{"formula": "LuO₃Y", "sg": "P3m1, #156", "xc": "r²SCAN", "shear modulus [GPa]": 48, "modulus of elasticity [GPa]": 131}
{"formula": "cubic F₃KZn", "xc": "r²SCAN", "shear modulus [GPa]": 40, "modulus of elasticity [GPa]": 103, "experiment": "shear modulus = 39.2 GPa (perovskite, 295 K, Hill average of measured single-crystal constants, ultrasonic pulse)"}
{"formula": "Cu₈Ga₇IrO₁₆", "sg": "P1, #1", "xc": "r²SCAN", "shear modulus [GPa]": 34, "modulus of elasticity [GPa]": 91}
{"formula": "BaF₈Y₂", "sg": "C2/m, #12", "xc": "r²SCAN+rVV10", "shear modulus [GPa]": 39, "modulus of elasticity [GPa]": 104}
{"formula": "AlCoFe₆", "sg": "P4/mmm, #123", "xc": "r²SCAN", "shear modulus [GPa]": 90, "modulus of elasticity [GPa]": 231}
{"formula": "Cu₃O₁₄V₄Zn", "sg": "P1, #1", "xc": "r²SCAN+U", "shear modulus [GPa]": 30, "modulus of elasticity [GPa]": 80}
{"formula": "AsGa₄Sb₃", "sg": "P4̄3m, #215", "xc": "r²SCAN+rVV10", "shear modulus [GPa]": 37, "modulus of elasticity [GPa]": 92}
{"formula": "PVZr", "sg": "Pnma, #62", "xc": "GGA-PBEsol", "shear modulus [GPa]": 116, "modulus of elasticity [GPa]": 290}
{"formula": "Mo₅Ta₇", "sg": "Cmmm, #65", "xc": "r²SCAN", "shear modulus [GPa]": 75, "modulus of elasticity [GPa]": 203}
{"formula": "Cl₄₈InK₇Rb₁₆Rh₈", "sg": "P3̄m1, #164", "xc": "r²SCAN", "shear modulus [GPa]": 7, "modulus of elasticity [GPa]": 16}
{"formula": "Ga₂GeLa₂", "sg": "Cmcm, #63", "xc": "r²SCAN", "shear modulus [GPa]": 46, "modulus of elasticity [GPa]": 113}
{"formula": "Co(H₂PO₂)Cl·H₂O", "sg": "Pbca, #61", "xc": "r²SCAN+rVV10", "shear modulus [GPa]": 11, "modulus of elasticity [GPa]": 29}
{"formula": "Mg6NiO8", "sg": "Fm-3m", "xc": "r²SCAN", "shear modulus [GPa]": 116, "modulus of elasticity [GPa]": 279}
{"formula": "HgLu₃Sn₆", "sg": "Cmmm, #65", "xc": "r²SCAN+rVV10", "shear modulus [GPa]": 39, "modulus of elasticity [GPa]": 99}
{"formula": "Ba₃Pt₈Tl", "sg": "R3m, #160", "xc": "GGA-PBEsol", "shear modulus [GPa]": 52, "modulus of elasticity [GPa]": 139}
{"formula": "AuPb₄", "sg": "Ccce, #68", "xc": "r²SCAN", "shear modulus [GPa]": 9, "modulus of elasticity [GPa]": 25}
{"formula": "HfO₄Zn₂", "sg": "P4₁22, #91", "xc": "r²SCAN", "shear modulus [GPa]": 60, "modulus of elasticity [GPa]": 161}
{"formula": "Mn₂Ni", "sg": "Pnma, #62", "xc": "r²SCAN+rVV10", "shear modulus [GPa]": 74, "modulus of elasticity [GPa]": 185}
{"formula": "AgSn₂Sr₃", "sg": "Pnma, #62", "xc": "r²SCAN", "shear modulus [GPa]": 12, "modulus of elasticity [GPa]": 31}
{"formula": "Rb2LiPO4", "sg": "Cmc21", "xc": "r²SCAN", "shear modulus [GPa]": 15, "modulus of elasticity [GPa]": 41}
{"formula": "V₄C₃H", "sg": "R3̄m, #166", "xc": "r²SCAN", "shear modulus [GPa]": 181, "modulus of elasticity [GPa]": 445}
{"formula": "Ag₂GeMnTe₄", "sg": "I4̄2m, #121", "xc": "r²SCAN", "shear modulus [GPa]": 14, "modulus of elasticity [GPa]": 38}
{"formula": "C₁₆Lu₇Nb₈Sr", "sg": "P1̄, #2", "xc": "r²SCAN", "shear modulus [GPa]": 154, "modulus of elasticity [GPa]": 369}
{"formula": "Ni₅V₄", "sg": "I4/mmm, #139", "xc": "r²SCAN", "shear modulus [GPa]": 73, "modulus of elasticity [GPa]": 195}
{"formula": "CuSi23O48", "sg": "C2", "xc": "r²SCAN", "shear modulus [GPa]": 39, "modulus of elasticity [GPa]": 87}
{"formula": "AgMo₂₄Si₇", "sg": "Im3̄, #204", "xc": "r²SCAN", "shear modulus [GPa]": 137, "modulus of elasticity [GPa]": 350}
{"formula": "larnite (Ca₂O₄Si)", "xc": "r²SCAN", "shear modulus [GPa]": 56, "modulus of elasticity [GPa]": 145, "experiment": "Ca2O4Si (phase not stated): Young's modulus = 140 GPa"}
{"formula": "CeHgV2O8", "sg": "I-4m2", "xc": "r²SCAN", "shear modulus [GPa]": 31, "modulus of elasticity [GPa]": 85}
{"formula": "Sc₄SeTe₂", "sg": "R3̄m, #166", "xc": "r²SCAN", "shear modulus [GPa]": 31, "modulus of elasticity [GPa]": 81}
{"formula": "Ag₂CaCd₉", "sg": "I4₁/amd, #141", "xc": "r²SCAN", "shear modulus [GPa]": 19, "modulus of elasticity [GPa]": 51}
{"formula": "Ag₂K₂SnTe₄", "sg": "Fmm2, #42", "xc": "r²SCAN+rVV10", "shear modulus [GPa]": 13, "modulus of elasticity [GPa]": 34}
{"formula": "La2Ni3IrSi4", "sg": "P4mm", "xc": "r²SCAN", "shear modulus [GPa]": 55, "modulus of elasticity [GPa]": 145}